Calculated properties

ZrIr2Si(001) slab (Cmcm), 3.4 Å slab
functional: HSE
remark: doubtful: it includes the strain energy of another functional's geometry
surface energy per unit area: 3.2 J m-2

HfTa4Ir5(110) slab (P4/mmm), 8.1 Å slab
functional: r²SCAN
surface energy per unit area: 2.8 J m-2

SrRuPb2O6(001) slab (P21/c), 16.6 Å slab
functional: GGA-PBEsol
surface energy per unit area: 0.6 J m-2

MoCoGa (F-43m), (110) surface, 11.8 Å film
functional: r²SCAN
surface energy per unit area: 2.7 J m-2